Calculated properties

We ran DFT (r2SCAN) on the (001) surface of Na₂Sn₃O₇ in Pnma, #62 and found that its ionization potential is 5.91 eV.

We ran DFT (r2SCAN) on the (1-10) surface of Na2HfSi2O7 in P-1 and found that its ionization potential is 5.80 eV.